Simulation summary

## Si, defect pair of substitutional Pt and substitutional C, charge -1, spin 1/2, about Cs symmetry, nucleus: Si with 4 Si at 2.35 to 2.37 Å, 3.8 Å from the atom with the most spin, mean of 2 alike
PBEsol on HSE06 geometries results
net unpaired spin inside the atomic Voronoi polyhedron: 0.029 electrons